Simulation summary

InAl3Ga2N6 (space group P1) was studied in DFT-PBEsol, where its mean interatomic distance between aluminum and its 4 nearest neighbouring atoms equals 1.908 Å. Within DFT-PBE, ordered In0.5Ga0.5AlO3 (space group Cm) is found to have a mean interatomic distance between aluminum and its 4 nearest neighbouring atoms of 1.878 Å. Within DFT-PBEsol, ordered Al0.25In0.75P0.75As0.25 (space group Amm2) is found to have a mean interatomic distance between aluminum and its 4 nearest neighbouring atoms of 2.431 Å. ordered AlP0.5Sb0.5 (space group Cm) was studied in DFT-PBE, where its mean interatomic distance between aluminum and its 4 nearest neighbouring atoms equals 2.541 Å. Ga6AlInN8 (space group Pm) was studied in DFT-PBE, where its mean interatomic distance between aluminum and its 4 nearest neighbouring atoms equals 1.935 Å and its mean interatomic distance between indium and its 4 nearest neighbouring atoms equals 2.132 Å. ordered Ga0.2Al0.4In0.4Sb (space group Cm) was studied in DFT (r2SCAN), where its mean interatomic distance between aluminum and its 4 nearest neighbouring atoms equals 2.684 Å and its mean interatomic distance between indium and its 4 nearest neighbouring atoms equals 2.821 Å. Within DFT (r2SCAN), In2Al5GaAs8 (space group Imm2) is found to have a mean interatomic distance between aluminum and its 4 nearest neighbouring atoms of 2.472 Å. In3Al2GaP5As (space group P1) was studied in DFT-PBE, where its mean interatomic distance between aluminum and its 4 nearest neighbouring atoms equals 2.410 Å.